First-principles data

crystal	symmetry	case	theory	remark	result
SiH<sub>3</sub>/(CH<sub>3</sub>)<sub>3</sub>CN-covered tetragonal MoSi<sub>2</sub>(112) (Si-terminated, 2.4 (CH<sub>3</sub>)<sub>3</sub>CN/nm²)	-	1.65 nm² cell	rev-vdW-DF2	-	minimum Si-Si bond length between adsorbate and surface 2.40 Å; longest Si-H bond length in the adsorbate 1.50 Å
the reaction CH3CH2CH3* → CH3CH2CH2* + H* on Al-terminated D023-ZrAl3(110)	-	-	r2SCAN+rVV10//rev-vdW-DF2	the same calculation in rev-vdW-DF2 missed its lab check	activation energy from the adsorbed reactant 1.39 eV; apparent activation energy relative to the gas-phase reactant 1.10 eV
P21/c Hf<sub>0.5</sub>Zr<sub>0.5</sub>O<sub>2</sub> with 6.25% of the cations replaced by Sc and 6.25% by P	-	stress-free, one quasi-random Hf14Zr14Sc2P2O64 cell	r²SCAN	not checked against measurements	average high-frequency dielectric constant ε<sub>∞</sub> 4.53
Si–O cleavage reaction SiF<sub>3</sub>–OAl(OH)<sub>2</sub>(H<sub>2</sub>O) + F⁻ in water (aluminum silicate cluster model)	-	3 further explicit waters, etchant at 1 mol/L, an alternative to the lowest path found, associative path	LC-ωPBE-D3(BJ)/SMD//B3LYP-D4	this method missed its lab check; the metal has fewer neighbors than in many solids, so may react far more easily than its film; the metal may hold too few waters; forms with a further bridge, which can be much lower, were left out	Gibbs free energy of activation ΔG‡ at 25 °C for the greatest climb from the reactants or any previously reached minimum 41.5 kJ/mol
Mg3CdTe4	P-43m	vanadium (V, which isn't a vacancy) on Mg's site, an ordered alloy, with the pure elements as reservoirs	r2SCAN+rVV10 with HSE06 band edges	not checked against measurements	formation energy with the Fermi level at midgap 1.93 eV; preferred defect charge q with the electron chemical potential at mid-gap 0.00 e
amorphous Ga-Zn oxide (Ga:Zn = 1:2)	-	O atom (bonded to 3 Ga; to 2 Ga and 1 Zn without the defect; 2.44 Å from the defect) at an O vacancy (charge +2; the missing O was bonded to 1 Ga and 2 Zn; nearest metals Zn at 1.9 Å, Ga at 2.2 Å, Zn at 2.6 Å, Ga at 3.2 Å and Ga at 3.9 Å)	r²SCAN	not checked against measurements; a learned potential made the glass; includes a lasting rearrangement of the glass; without the cell's charged background, about 0.2 eV higher per unit of positive charge; with the core hole its sign may differ	O 1s XPS binding energy shift (initial-state approximation) referenced to the mean of all O sites in the defect-free film 0.86 eV; O 1s BE shift (initial state only, same atom, defective minus pristine) 0.85 eV
Si<sub>2</sub>Cl<sub>6</sub> on Ge(100)-(2×1) where every dimer carries one OH on one atom and one H on the other, the OH always on the same side of the row	-	coverage 0.78 per nm², intact	r2SCAN+rVV10	not checked against measurements; partly dissociated, with a bond stretched by over 18%	binding energy to the surface (negative if bound) -0.82 eV
amorphous phase of In-Ga-Zn-O with 1:4:1 cation stoichiometry	-	Ga atom (bonded to 6 O; 2.85 Å from the defect) at interstitial H (charge +1; as a hydroxyl; nearest metals Zn at 2.5 Å, Ga at 2.6 Å, In at 2.6 Å, Ga at 2.8 Å and Ga at 2.8 Å)	r²SCAN	not checked against measurements; a learned potential made the glass; includes a lasting rearrangement of the glass; without the cell's charged background, about 0.2 eV higher per unit of positive charge; with the core hole its sign may differ	Ga 1s XPS binding energy shift (initial-state approximation) referenced to the mean of all Ga sites in the defect-free film 0.37 eV; Ga 1s BE shift (initial state only, same atom, defective minus pristine) 0.03 eV
ordered Sc<sub>0.125</sub>Al<sub>0.875</sub>N	Cm, no. 8	Gd-on-Al substitution (GdAl), an ordered alloy, on the 2a site with 4 N neighbours at a mean 1.91 Å, in the growth that favours it most, with chemical potentials relative to the elements of -2.62 eV for Gd and -2.23 eV for Al	r2SCAN with HSE06 band edges	the host itself is unstable; the chemical potentials are unsure; not converged with the cell's size; the guest's 4f shell is frozen; not checked against measurements	E<sub>f</sub>(q = 0, E<sub>F</sub> = E<sub>VBM</sub>) 1.70 eV; E<sub>f</sub>(q = -1, E<sub>F</sub> = E<sub>VBM</sub>) 7.09 eV; E<sub>f</sub>(q = -2, E<sub>F</sub> = E<sub>VBM</sub>) 12.85 eV; formation energy with the Fermi level at midgap 1.70 eV
gas-phase ion-pair formation e⁻ + PMe2(SiMe3) → PMe2⁻ + SiMe3⁺ + e⁻	-	-	ωB97M-V//ωB97X-D3(BJ)	not checked against measurements	E<sub>th</sub> (thermochemical, 0 K) 8.58 eV
hafnium(IV) carbide	Fm-3m, no. 225	Ag diffusing by the vacancy mechanism, on Hf's site, paired with a vacancy of Hf	r²SCAN	not checked against measurements	E<sub>b</sub>(solute–vacancy), with E<sub>b</sub> > 0 for attraction 2.90 eV
amorphous In-Ga-Zn oxide (In:Ga:Zn = 2:1:3)	-	O atom (bonded to 2 In and 2 Zn; 3.37 Å from the defect) at an O vacancy holding one H (charge -1; as H on metal; the missing O was bonded to 3 In; nearest metals In at 2.1 Å, In at 2.6 Å, In at 2.6 Å, Ga at 2.6 Å and Ga at 3.1 Å)	HSE06 on r2SCAN geometries	such values missed their lab check; a learned potential made the glass; the structure isn't a minimum in HSE06; it may ionize in a larger cell; metals trap two of the electrons, and in HSE06 such forms are almost never as stable as charge +1	¹⁷O quadrupole coupling constant (C_Q) -2.05 MHz
Re monomer on bare MgO(100)	-	-	transition-state theory on HSE06//r2SCAN+rVV10 with r2SCAN+rVV10's prefactor	the same calculation in r2SCAN+rVV10 missed its lab check on barriers; assumes that the spin changes freely along the path	surface-diffusion hop rate per path, lowest-barrier direction, 25 °C 1.2e+07 s⁻¹; surface-diffusion hop rate per path, lowest-barrier direction, 100 °C 1.5e+08 s⁻¹; surface-diffusion hop rate per path, lowest-barrier direction, 250 °C 2.7e+09 s⁻¹; surface-diffusion hop rate per path, lowest-barrier direction, 400 °C 1.3e+10 s⁻¹
amorphous InGaZnO4 (cooled at 270 K/ps)	-	Zn atom (bonded to 4 O; 3.91 Å from the defect) at an O vacancy holding one H (charge -1; as H on metal; the missing O was bonded to 1 In, 1 Ga and 2 Zn; nearest metals Ga at 1.7 Å, Zn at 1.9 Å, In at 2.1 Å, Zn at 2.2 Å and Zn at 3.4 Å)	r²SCAN	such values missed their lab check; a learned potential made the glass; metals trap two of the electrons, and in HSE06 such forms are almost never as stable as charge +1; the sign means little, as η is near 1	⁶⁷Zn quadrupole coupling C_Q (eQV_zz/h) 24.3 MHz; η (EFG) 0.96
amorphous Ga-Zn oxide (Ga:Zn = 5:1)	-	Ga atom (bonded to 4 O; 3.39 Å from the defect) at interstitial H (charge -1; as H on metal; nearest metals Ga at 1.7 Å, Zn at 1.7 Å, Ga at 3.0 Å, Ga at 3.1 Å and Ga at 3.2 Å)	r²SCAN	such values missed their lab check; a learned potential made the glass; usually not the lowest form at this charge; includes a lasting rearrangement of the glass	⁷¹Ga quadrupolar coupling constant C_Q -21.7 MHz; η (EFG) 0.80
Ga-O bond breaking by H<sub>3</sub>PO<sub>4</sub>(aq) in Ga<sub>2</sub>O<sub>3</sub> modeled as a GaCl<sub>2</sub>(H<sub>2</sub>O)-OGa(OH)<sub>2</sub>(H<sub>2</sub>O) cluster	-	3 further explicit waters, etchant at 1 mol/L, a path on which the metal first binds the new group	ωB97M-V/C-PCM//B3LYP-D4	this method missed its lab check; the change with temperature is unreliable; a structure keeps a stray imaginary mode; the metal has fewer neighbors than in many solids, so may react far more easily than its film; the metal may hold too few waters; ωB97M-V's barriers on metals are below measured ones; forms with a further bridge, which can be much lower, were left out	log10 of the reaction rate per bond in 1/s from the Eyring equation at 80 °C with 1 M etchant 8.2; log10 of the reaction rate per bond in 1/s from the Eyring equation at 160 °C with 1 M etchant 9.0
HfO<sub>2</sub> on Si(001) with an interfacial SiO<sub>2</sub> layer	-	Si atom (bonded to 1 O at 1.66 Å, 1 S at 2.13 Å and 2 Si at 2.29 to 2.31 Å; bonded to the added S; 0.8 Å into the Si from the Si/SiO2 interface at the channel's upper face) at a Si dangling bond (backed by two Si and one O) with added SH (charge 0; at the Si/SiO2 interface at the channel's upper face) in a stack	HSE06 ΔSCF	atoms' shifts narrowly missed their lab check; one small model of the interface; the frozen core made Si's shifts 12% too large in test molecules	ΔE<sub>B</sub>(Si 2p) relative to the same atom in the defect-free system 0.31 eV
ZnO	P63mc	wurtzite structure, under a constant hydrostatic tension of 2 GPa, in tension along [2-1-10], other stresses relaxed, stress and strain counted from the hydrostatic state	RPBE	-	Cauchy stress at 15% tensile strain 14.4 GPa; Cauchy stress at 17.5% tensile strain 15.8 GPa; Cauchy stress at 20% tensile strain 16.8 GPa; Cauchy stress at 22.5% tensile strain 17.3 GPa; Cauchy stress at 23.8% tensile strain 17.4 GPa; Cauchy stress at 25% tensile strain 17.3 GPa
diamond (carbon)	-	S–B complex (SC–BC), in its lowest form at each charge	r²SCAN	-	E(0/1-) - E<sub>VBM</sub> 4.26 eV; pressure coefficient of ε(0/-1) − E<sub>V</sub> 5 meV/GPa; d(E<sub>C</sub> − E<sub>T</sub>)/dp, 0/-1 level 0 meV/GPa
Nb2N	P-31m	interstitial F, another low site, F next to 6 Nb and 8 N, 2.18 Å from the nearest ideal Nb site	r2SCAN+rVV10 on rescaled r2SCAN geometries	not checked against measurements	ΔE without ZPE vs. the lowest-energy r2SCAN site (F next to 4 Nb and 3 N) 0.30 eV
alpha-aluminum(III) oxide	R-3c, no. 167	Mg–Ge complex (MgAl–GeAl), in its lowest form at each charge	HSE06	the supercell may bias an open shell's anisotropy; not checked against measurements	P<sub>min</sub> (q = +1, E<sub>F</sub> at VBM), lowest principal value of the elastic dipole tensor P<sub>ij</sub> (P > 0 for expansion) 6.0 eV; intermediate principal component of the defect elastic dipole in charge state +1, Fermi energy at the valence-band maximum, positive for a defect that expands the host 9.9 eV; most positive principal value of the elastic dipole tensor for charge state +1, Fermi level pinned at the VBM (positive for an expansive defect) 16.4 eV
H elimination from adsorbed COOH to adsorbed CO<sub>2</sub> on Si-terminated ZrSi<sub>2</sub>(021) (lattice axes c < a < b)	-	-	RPBE//rev-vdW-DF2	not checked against measurements	ΔE<sub>rxn</sub> (species adsorbed separately) -0.01 eV
molybdenum mononitride	Pnma, no. 62	Nb diffusing by the vacancy mechanism, on Mo's site, paired with a vacancy of Mo, axes b < c < a, rich limits set by the pure elements or spontaneous vacancies, ignoring other compounds	PBEsol on r2SCAN geometries	the same calculation in r2SCAN missed its lab check; the perfect host can distort, which makes this less sure; diffusion in real samples may be far faster	diffusion activation energy at the equilibrium vacancy concentration under Mo-rich conditions 4.18 eV; diffusion activation energy at the equilibrium vacancy concentration under N-rich conditions 3.11 eV
amorphous indium gallium oxide with an atomic In:Ga ratio of 1:5	-	O atom (bonded to 3 Ga; 3.80 Å from the defect) at an O vacancy holding one H (charge +1; as H on metal; the missing O was bonded to 3 Ga; nearest metals Ga at 2.0 Å, Ga at 2.1 Å, Ga at 2.2 Å, In at 3.5 Å and In at 3.7 Å)	r²SCAN	not checked against measurements; a learned potential made the glass; without the cell's charged background, about 0.2 eV higher per unit of positive charge; with the core hole its sign may differ	O 1s XPS binding energy shift (initial-state approximation) referenced to the mean of all O sites in the defect-free film 0.51 eV; O 1s BE shift (initial state only, same atom, defective minus pristine) 0.07 eV
one Sc atom on free-standing monolayer 1H-WS2 with a vacancy of one W and all its six S neighbours	-	-	RPBE on r2SCAN+rVV10 geometries	not checked against measurements; the empty opening is metastable; assumes that the spin changes freely; leaving the opening costs more	ΔE‡ for passage through the sheet, relative to the landing site 0.32 eV
6L WSe<sub>2</sub> (AbA BcB AbA BcB CaC AbA)	-	sites lettered from the bottom, anions in capitals	rev-vdW-DF2 with spin-orbit coupling	not checked against measurements	contribution of layer 5 from the bottom to the conduction band minimum 8 %; contribution of layer 6 from the bottom to the conduction band minimum 1 %
Ti2CN	I41/amd	Bi migration by the vacancy mechanism, an ordered alloy, on Ti's site, paired with a vacancy of Ti	r²SCAN	this method missed its lab check; diffusion in real samples may be far faster	Q with thermal equilibrium vacancies (relative to bulk Ti) 9.47 eV
zinc-blende gallium monoarsenide	-	F-on-As substitution (FAs), net spin 1 μB at charge +1 and 0 μB at charge 0	r²SCAN	one charge is never the lowest (negative U); it has rearranged away from the named sites	generalised configuration coordinate offset ΔQ between the +1 and 0 charge states 10.11 amu^½ Å; max. atomic displacement, +1/0 0.86 Å
reaction Rh(CH2CHCHCH2)(Cp)* + H* → Rh(CH2CHCHCH2)* + CpH* on Rh(111) precovered with 12.7 H per nm²	-	1.57 nm² cell	harmonic transition-state theory on r2SCAN+rVV10//rev-vdW-DF2	the same calculation in rev-vdW-DF2 missed its lab check on clean surfaces' barriers; an adsorbate's ring lies on the surface, and has nearly left its metal; an adsorbed state may be short-lived; the barrier may be too low, as DFT didn't follow the whole path; the slab's lower magnetic state isn't used; may be too fast, as any rise to the separated fragments isn't counted	log10 of the forward reaction rate per site in s⁻¹ at unit coverages and 200 °C 4.8; log10 of the forward reaction rate per site in s⁻¹ at unit coverages and 300 °C 6.3; log10 of the forward reaction rate per site in s⁻¹ at unit coverages and 400 °C 7.3
monoclinic HfO2	P21/c	N on O's site next to N on O's site, on the O site with 4 Hf neighbours at a mean 2.20 Å and the O site with 4 Hf neighbours at a mean 2.20 Å, net spin 1 μB at charge -1 and 0 μB at charge -2, in a metastable form at charge -2	HISS	one charge is never the lowest (negative U); the pair isn't bound at some charges; the host also self-traps holes; such values missed their lab check	vertical transition energy for radiative hole capture, initial charge state -2 1.42 eV; vertical absorption energy for exciting a valence band electron to the defect at charge -1 3.81 eV
reaction Ni(Me-amd)2* + H* → Ni(Me-amd)* + HMe-amd* on Al-terminated Ni2Al3(10-11)	-	HMe-amd: N,N'-dimethylacetamidine, Me-amd: N,N'-dimethylacetamidinate	harmonic transition-state theory on rev-vdW-DF2	this method missed its lab check on barriers; the saddle is only one stage's, and another may be higher; a lower path, on which other bonds change too, may exist; the barrier may be far too high, as the path may not begin at the reactant's lowest pose; DFT didn't follow the whole path	log10 of the forward reaction rate per site in s⁻¹ at unit coverages and 200 °C -2.9; log10 of the forward reaction rate per site in s⁻¹ at unit coverages and 300 °C -0.3; log10 of the forward reaction rate per site in s⁻¹ at unit coverages and 400 °C 1.6; log10 of the reverse reaction rate per site in s⁻¹ at unit coverages and 300 °C -3.2
elemental ruthenium	P6<sub>3</sub>/mmc, no. 194	randomly placed Nb atoms on Ru sites, 6.2 per 100 lattice sites	PBEsol	-	g(E<sub>F</sub>), electronic density of states per atom at the Fermi level 0.80 states/(eV atom)